* Cu2O (Pn-3m), N on O's site next to interstitial H, charge 0, Cs symmetry: PBEsol at r2SCAN's lattice (remark: the structure may be metastable in r2SCAN) d(N–H) at the defect 1.066 Å
* glassy GeSe$_2$, one triplet O2 molecule, min.-energy site, 1 cell, d(center–nearest atom) = 3.32 Å in pristine glass, min. contact d(O···Se) = 3.17 Å: rev-vdW-DF2 on r2SCAN+rVV10 geometries (remark: not checked against measurements; a learned potential made the glass; the search can miss sites where the gas takes an electron or reacts) energy of solution from the gas phase (negative if energetically favourable) -0.23 eV
* a-In–Ga–Zn–O with cation ratio In:Ga:Zn = 1:2:1, O atom (neighbours Ga at 1.85 Å (which has 4 O), Zn at 1.92 Å (4 O), In at 2.06 Å (4 O); 3.03 Å from the defect) at an O vacancy (charge 0; the missing O was bonded to 1 In, 1 Ga and 1 Zn; nearest metals Ga at 1.7 Å, Zn at 1.7 Å, In at 2.9 Å, Ga at 3.1 Å and Ga at 3.2 Å): r²SCAN (remark: such values missed their lab check; a learned potential made the glass; includes a lasting rearrangement of the glass) ¹⁷O C_Q 5.89 MHz, electric-field-gradient (EFG) asymmetry η 0.61
* hydroxylated α-Al2O3(0001), with 15.3 bridging OH per nm², C atom (in a molecule with no bond to the surface; bonded to H, 2 C and Co; one of 5 alike) of intact adsorbed CoCp(CO)2, coverage 0.73 per nm²: HSE06 ΔSCF on r2SCAN+rVV10 geometries (remark: its lab check passed, but had no case like this) BE(C 1s) relative to E$_{vac}$ of the surface prior to adsorption (single-line experimental calibration) 289.98 eV
* non-crystalline Ga$_2$O$_3$, O atom (neighbours Ga at 1.89 Å (which has 3 O), Ga at 1.91 Å (4 O), Ga at 1.92 Å (4 O); 3.58 Å from the defect) at an O vacancy holding one H (charge 0; as H on metal; the missing O was bonded to 4 Ga; nearest metals Ga at 1.7 Å, Ga at 2.2 Å, Ga at 2.2 Å, Ga at 2.3 Å and Ga at 3.4 Å): LAK on r2SCAN geometries (remark: a learned potential made the glass; this form is never the stable one in HSE06) local s spin magnetization inside the PAW sphere 0.010 electrons, p-orbital spin population in the atom's PAW sphere 0.059 electrons
* MoP (P-6m2), O migration by the interstitial mechanism, at the highest saddle for diffusion within the (001) plane, O next to 1 P and 2 Mo: r²SCAN (remark: rough, from a coarse k-mesh) Ω$_{rel}$ 12.7 Å3
* hydroxylated α-cristobalite SiO$_2$(101) (single silanols, 4.9 OH/nm²), C atom (in a molecule with no bond to the surface; bonded to 2 H, C and S; one of 2 alike) of intact adsorbed Et2S, adsorption density 0.61 nm⁻²: PBEsol ΔSCF on r2SCAN+rVV10 geometries (remark: its lab check passed, but had no case like this) BE(C 1s) relative to E$_{vac}$ of the surface prior to adsorption (single-line experimental calibration) 290.75 eV
* CdTe:Br (F-43m, N_Br = 4.5×10²⁰ cm⁻³, 3.12% of Te sites), neutral dopant repeated periodically, cell clamped at the dopant-free r2SCAN+rVV10 lattice, SO coupling ignored: LAK on r2SCAN geometries (remark: not checked against measurements) doping-induced valence band edge shift (aligned at the host cores) -0.058 eV, spectral weight retained by the valence band edge 96 %, projection of the VBM state onto Br 0.5 %, host-core-aligned shift of the conduction band minimum (CBM) with doping -0.118 eV, remaining spectral weight at the bottom of the conduction band 96 %, Br character at the bottom of the conduction band 1.3 %
* oxidation of the Si–Si bond in the silicon cluster model SiH(SiH$_3$)$_2$-SiH$_3$ by HO$_2$⁻ in aqueous solution, no further explicit waters, etchant at 1 mol/L, an alternative to the lowest path found, multistep oxidation: LC-ωPBE-D3(BJ)/SMD//B3LYP-D4 (remark: this method missed its lab check; rough, as a constrained structure stands in for a saddle; with so few waters the barrier may be far off) Gibbs free energy barrier at 25 °C (largest rise from the reactants or any preceding minimum) 34.2 kJ/mol
* diamond cubic silicon (Fd$\bar{3}$m), oxygen–tellurium defect pair ($\mathrm{O_{i}}$–$\mathrm{Te_{Si}}$), μ$_{tot}$(q = +2) = 0 μB, μ$_{tot}$(q = +1) = 1 μB: HISS (remark: such barriers missed their lab check, and real ones can be far lower) Marcus activation energy for electron capture by the defect in charge state +2 0.78 eV
* W self-diffusion along the Σ11 (332)[1-10] symmetric tilt grain boundary in bcc W: RPBE (remark: the same calculation in r2SCAN missed its lab check) W vacancy formation energy 1.92 eV, formation energy E$_f$ of the W self-interstitial defect 2.70 eV
* cubic hafnium nitride (HfN) (Fm$\bar{3}$m), shear plane (110), shear direction [1$\bar{1}$0], remaining stresses zero: RPBE (remark: not checked against measurements; in r2SCAN an instability sets in before the peak) engineering shear strain γ at the ideal shear strength 15.6 %
* amorphous indium-gallium oxide (3:1 In:Ga), In atom (with a share of the trapped electrons; neighbours O at 2.07, 2.22, 2.23 and 2.34 Å; H at 1.70 Å; nearest metal Ga at 2.88 Å; 1.7 Å from the defect) at an O vacancy with one H 2.3 Å away (charge -1; as H on metal; the missing O was bonded to 4 In; the metals nearest to the vacant site are Ga at 1.6 Å, In at 2.2 Å, In at 2.3 Å, In at 2.6 Å and In at 3.7 Å): HSE06 on r2SCAN geometries (remark: such values missed their lab check, which had only other elements; a learned potential made the glass; it may ionize in a larger cell; metals trap two of the electrons, and in HSE06 such forms are almost never as stable as charge +1) indium-115 quadrupolar coupling C_Q -524 MHz, electric-field-gradient (EFG) asymmetry η 0.45
* wurtzite AlN (P63mc), Ca on Al's site next to Ca on Al's site, charge -1, spin 1/2, about Cs symmetry, nucleus: N with 4 Al at 1.87 to 1.91 Å, 2.83 Å from the atom with the most spin, mean of 2 alike: DD-PBE0 on HSE06 geometries isotropic ¹⁴N hfcc 3.87 MHz, ¹⁴N dipolar HFCC A$_{dip}$ (A∥ = A$_{iso}$ + 2A_dip) 2.55 MHz, ¹⁴N nuclear quadrupole coupling constant 0.20 MHz, atomic spin population (Voronoi partitioning) 0.043 electrons
* reaction RuO(dmbd)* → Ru(dmbd)* + O* on Ru(10-11), dmbd: 2,3-dimethylbutadiene: harmonic transition-state theory on RPBE//rev-vdW-DF2 log10 of the forward rate coefficient in s⁻¹ at 200 °C 12.4, log10 of the forward rate coefficient in s⁻¹ at 300 °C 12.4, log10 of the forward rate coefficient in s⁻¹ at 400 °C 12.5, log10 of the reverse reaction rate per site in s⁻¹ at unit coverages and 300 °C 9.5
* a-In–Ga–Zn–O with cation ratio In:Ga:Zn = 1:1:4, Ga atom (bonded to 4 O; 3.65 Å from the defect) at an O vacancy holding one H (charge -1; as H on metal; the missing O was bonded to 1 Ga and 2 Zn; nearest metals Ga at 1.6 Å, Zn at 1.7 Å, Zn at 2.3 Å, Zn at 3.1 Å and Zn at 3.2 Å): LAK on r2SCAN geometries (remark: such values missed their lab check; a learned potential made the glass; metals trap two of the electrons, and in HSE06 such forms are almost never as stable as charge +1) C_Q (e²qQ/h) of ⁷¹Ga -16.6 MHz
* amorphous gallium-zinc oxide (1:1 Ga:Zn), Zn atom (bonded to 4 O; 3.06 Å from the defect) at interstitial H (charge +1; as a hydroxyl; nearest metals Ga at 2.4 Å, Zn at 2.4 Å, Ga at 3.0 Å, Zn at 3.1 Å and Zn at 3.5 Å): r²SCAN (remark: such values missed their lab check; a learned potential made the glass) ⁶⁷Zn NQCC (C_Q) 37.5 MHz, electric-field-gradient (EFG) asymmetry η 0.42
* baddeleyite-type hafnium oxide, zirconium–strontium defect pair ($\mathrm{Zr_{Hf}}$–$\mathrm{Sr_{Hf}}$), charge -1, spin 1/2, about C1 symmetry, nucleus: Hf with 7 O at 2.04 to 2.21 Å, 3.09 Å from the atom with the most spin: HSE06 (remark: the isotropic part lacks core polarization) ¹⁷⁷Hf isotropic hyperfine parameter a$_{iso}$ -6.67 MHz, ¹⁷⁷Hf dipolar HFC A$_{dip}$ (A∥ = A$_{iso}$ + 2A_dip) -0.29 MHz
* beta-silicon nitride (P6$_3$/m), hafnium–carbon defect pair ($\mathrm{Hf_{Si}}$–$\mathrm{C_{Si}}$), charge -1, spin 1/2, about Cs symmetry, nucleus: Si with 4 N at 1.73 to 1.78 Å, 2.89 Å from the atom with the most spin, mean of 2 alike: DD-PBE0 on HSE06 geometries (remark: the isotropic part lacks core polarization) isotropic hyperfine interaction with the ²⁹Si nucleus -42.7 MHz, silicon-29 dipolar hyperfine coupling constant (A∥ − A$_{iso}$)/2 -3.20 MHz
* amorphous indium-zinc oxide (1:5 In:Zn), O atom (bonded to 2 In and 2 Zn; 2.87 Å from the defect) at an O vacancy holding two H (charge 0; as two H on metals; the missing O was bonded to 2 In and 2 Zn; nearest metals Zn at 2.1 Å, Zn at 2.1 Å, In at 2.2 Å, In at 2.8 Å and Zn at 3.2 Å): r²SCAN (remark: such values missed their lab check; a learned potential made the glass) ¹⁷O C_Q 2.70 MHz, electric-field-gradient (EFG) asymmetry η 0.78
* dissociation of adsorbed SiH$_3$CH$_3$ into adsorbed SiH$_2$CH$_3$ and adsorbed H on the Si-terminated (011) surface of IrSi (b < a < c setting) precovered with 7.6 Si per nm², in-plane cell area 1.57 nm²: r2SCAN+rVV10//rev-vdW-DF2 (remark: not checked against measurements) reaction energy with each species adsorbed separately -1.19 eV
* monoclinic zirconia, vacancy–strontium defect pair ($\mathrm{V_{O}}$–$\mathrm{Sr_{Zr}}$), charge +1, spin 1/2, on the O site with 3 Zr at a mean 2.09 Å, about C1 symmetry, nucleus: Sr with 7 O at 2.29 to 3.01 Å, part of the defect, 4.24 Å from the atom with the most spin: r2SCAN on HSE06 geometries (remark: this charge is never the stable one) ⁸⁷Sr quadrupolar coupling constant C$_Q$ 118 MHz, atomic spin population (Voronoi partitioning) 0.005 electrons
* In$_2$O$_3$ (Ia-3) doped with germanium to 4.8×10²⁰ cm⁻³ (1.56% of the indium sites), ordered array of neutral impurities, 6 nearest-neighbor O, pure host's r2SCAN lattice, local symmetry -3, spin-orbit coupling neglected: TASK on r2SCAN geometries (remark: not checked against measurements) calculated intrinsic band gap of the host material 2.666 eV
* the transition state in the aqueous oxidation of the Ge-Si bond of GeH(SiH3)2-SiH3 (a cluster model of SiGe) by H2O2 with HCl, 3 further explicit waters, etchant at 1 mol/L, its parts already together, one-step oxidation; at this point: Ge-O forms, Si-O forms, Ge-Si breaks, O-O breaks and 2 H transfers: ωB97M-V/SMD//B3LYP-D4 Wiberg bond order between the central Ge and the leaving Si 0.71, IAO-derived charge of the germanium center -0.15 e, intrinsic atomic orbital (IAO) charge of the departing silicon 0.67 e, Wiberg bond index of the forming Ge–O bond 0.15
* Ge–Ge oxidation in Ge(OH)F$_2$–GeH$_3$ (Ge cluster model) by HO$_2$⁻(aq), with 3 extra water molecules treated explicitly, 1 mol L⁻¹ etchant, oxidation via a multistep mechanism: ωB97M-V/SMD//B3LYP-D4 (remark: this method missed its lab check; probably too high, as this functional overestimates saddles with a long O-O bond) Gibbs energy of the second transition state relative to the separated reactants (Ge-O forms and O-O breaks, 25 °C) 46.9 kJ/mol
* clean Mo(110), C atom (bonded to 3 H and N; one of 8 alike) of intact adsorbed Ti(NMe2)4, adsorption density 0.89 nm⁻²: PBEsol ΔSCF on r2SCAN+rVV10 geometries (remark: not checked against measurements; the hole is probably overscreened in this small cell; a charge-transfer final state, so the main line may lie higher) core-level C 1s binding-energy shift (relative to C bonded to 3 H and N in gaseous Ti(NMe2)4, a mean over 8 such atoms, after adding the adsorbate-free surface's work function) 0.12 eV
* amorphous In-Zn oxide (In:Zn = 5:1), O atom (bonded to 3 In and 1 Zn; 3.31 Å from the defect) at an O vacancy holding one H (charge -1; as H on metal; the missing O was bonded to 3 In; nearest metals In at 1.7 Å, In at 2.0 Å, In at 2.3 Å, In at 2.9 Å and Zn at 3.4 Å): HSE06 on r2SCAN geometries (remark: such values missed their lab check; a learned potential made the glass; the structure isn't a minimum in HSE06; it may ionize in a larger cell; metals trap two of the electrons, and in HSE06 such forms are almost never as stable as charge +1) ¹⁷O C_Q 1.61 MHz
* Si-doped tetragonal Hf$_{0.75}$Zr$_{0.25}$O$_2$ (P42/nmc) with 6.25% of the cation sites substituted, fully relaxed Hf$_{23}$Zr$_7$Si$_2$O$_{64}$ supercell, one special quasi-random structure: PBEsol (remark: not checked against measurements; the tetragonal cell is distorted, and is tetragonal only on average) shortest pseudocubic lattice parameter 5.032 Å, intermediate pseudocubic lattice constant 5.046 Å, longest pseudocubic lattice constant 5.184 Å
* clean Pt(111), surface Pt atom (bonded to 9 Pt, and to Si of the adsorbate; 0.1 Å above the adsorbate-free surface's top heavy atom) beside the adsorbed product of the step SiH4 → SiH3* + H*, adsorption density 0.94 nm⁻²: PBEsol ΔSCF on r2SCAN+rVV10 geometries (remark: its lab check passed, but had no case like this; the program warned about the relaxation's electronic state; the product may have lower forms) BE(Pt 4f7/2) relative to the Fermi edge with single-line experimental calibration 71.37 eV, Pt 4f7/2 core-level shift with respect to the substrate line 0.30 eV
* amorphous indium-zinc oxide (1:3 In:Zn), Zn atom (neighbours O at 2.01, 2.04, 2.05 and 2.13 Å; H at 1.76 Å; nearest metal Zn at 2.78 Å; 1.76 Å from the defect) at an O vacancy holding one H (charge +1; as H on metal; the missing O was bonded to 1 In and 3 Zn; nearest metals Zn at 1.8 Å, Zn at 2.0 Å, In at 2.4 Å, Zn at 2.5 Å and Zn at 3.0 Å): r²SCAN (remark: such values missed their lab check; a learned potential made the glass) ⁶⁷Zn NQCC (C_Q) -17.9 MHz, electric-field-gradient (EFG) asymmetry η 0.15
* saturated GaN(10$\bar{1}$0) with one Ga–NH$_2$ bond per topmost Ga and one N–H bond per topmost N, band of the antisymmetric Hf-Cl stretch of Cl bonded to Hf (mixed with the skeletal bend at Ga bonded to four N; one mode per cell) at the reacting site after the step N-H* + HfCl4 → N-HfCl3* + HCl, in-plane cell area of 1.0 nm²: r2SCAN+rVV10 (remark: not checked against measurements; the product may have lower forms; less sure, as it couples to atoms that were held) IR intensity per cell from the dynamic dipole normal to the surface 0.1 km/mol
* germanium-doped cubic BN (space group F-43m), 1.56% N-site substitution, 1.3×10²¹ cm⁻³, neutral dopants in a periodic supercell, lattice constants fixed at the undoped r2SCAN values, 3m site symmetry, without SOC: TASK on r2SCAN geometries (remark: not checked against measurements; another form is close in energy, and other methods may prefer it) calculated average energy of the spin-majority Ge p gap state, referenced to the valence-band maximum 1.75 eV, calculated E − E$_V$ at the bottom of the majority-spin Ge p gap level 1.46 eV, calculated top of the majority-spin Ge p impurity band in the band gap, measured from the valence band maximum 2.04 eV, occupancy f of the majority-spin gap level with Ge p character 100 %, Ge character of the majority-spin Ge p level in the band gap 34 %